Computed values

Within PBEsol, a lanthanum atom occupying a barium lattice site in ZrSrBaGeO₆ (F4̄3m) (1 in every 4 substituted) is found to have a computed maximum gap around the Fermi energy of 4.207 eV and a computed HOMO-LUMO gap of 0.000 eV.